Simulation summary

Al₃N₅Zn₃ [R3m] / HSE / heat of formation: -0.71 eV/atom
MgCd7Te16 [P-4] / derived from AMSET without the carriers' screening of phonons (r2SCAN's bands fitted to HSE06's, with spin-orbit coupling), and from the phonons' Boltzmann equation (r2SCAN+rVV10) / n-type zT_max at 900 K with κ_lat extrapolated from 300 K: 1.95